Computed values

r2SCAN meta-GGA gives MnCuZn4 in P4/mmm, tetragonal a net spin moment of 0.63 μ_B/atom.
r2SCAN meta-GGA predicts that Co2NiPt3 in Cmmm, orthorhombic has a volume of 13.3 Å³/atom.
r2SCAN meta-GGA gives CaCd2As2 in P-3m1, trigonal an electron eff. mass (ab plane) of 0.079 m_e and a me* along c of 0.20 m_e.
r2SCAN meta-GGA gives RhPdZn2 in P4/mmm, tetragonal a mean Rh Bader volume of 16.6 Å³, a mean Pd Bader volume of 16.1 Å³ and a mean Zn Bader volume of 10.7 Å³.
r2SCAN meta-GGA gives Mg2CrGa3 in Cmcm a logarithmic volume derivative of the magnetic moment of 1.01 and a bulk modulus (K) of 68.9 GPa.
r2SCAN meta-GGA predicts that Y3RuO7 in C2221, orthorhombic has a m*_DOS (electrons) of 1.9 m_e, a CB effective density of states at 300 K of 6.4e+19 per cm³, an energy of the next same-spin conduction band above the lowest conduction band of 0.48 eV, a mh* of 4.4 m_e, a density-of-states mass md* for holes of 12 m_e and an effective DOS Nv (T = 300 K) of 1.1e+21 per cm³.
r2SCAN meta-GGA predicts that Na5Ca2Al(PO4)4 in Cc has a VB1–VB2 splitting of 0.00 eV.
r2SCAN meta-GGA gives ThMgAsN in R-3m, rhombohedral a m*_DOS (electrons) of 0.49 m_e, a CB effective density of states at 300 K of 8.7e+18 per cm³, a gap to the next-higher conduction band of 1.13 eV, a mh* of 1.4 m_e, a density-of-states mass md* for holes of 2.6 m_e and an effective DOS Nv (T = 300 K) of 1e+20 per cm³.
r²SCAN+rVV10 predicts that C10H12ClF6N4OPPtS in P-1, triclinic has a Vzz(S) of -7.56 ×10²¹ V/m², an EFG asymmetry parameter η at the S site of 0.78, a S quadrupolar coupling magnitude of 12.7 MHz, a highest-frequency S NQR line of 6.96 MHz, a Vzz(Cl) of 22.5 ×10²¹ V/m² and an EFG asymmetry parameter η at the Cl site of 0.15.
r2SCAN meta-GGA predicts that the 99Ru Mössbauer spectrum of HfZr2NiRu2Al3 in Amm2 has an isomer shift at Ru nuclei with respect to a metallic Ru absorber of 0.10 mm/s, a Ru quadrupole interaction eQV_zz of 0.77 mm/s, a Vzz(Ru) of 10.0 ×10²¹ V/m² and an EFG asymmetry parameter η at the Ru site of 0.10.
r2SCAN meta-GGA gives NbCo3 in P63/mmc a minimum Co–Co interatomic distance of 2.46 Å and a minimum niobium–cobalt bond distance d_min of 2.57 Å.
r2SCAN meta-GGA predicts that BaSrGa4 in P6/mmm has a plasma energy ħω_p of 3.35 eV, a root-mean-square Fermi velocity of 4.84 ×10⁵ m/s, a bulk resistivity × electron mean free path of 23.6 ×10⁻¹⁶ Ω m², a lowest Drude plasma frequency of 1.78 eV, a largest principal value of ωp of 3.91 eV and an electrical resistivity times electron mean free path (ρ·λ) for transport along the best axis of 17.9 ×10⁻¹⁶ Ω m².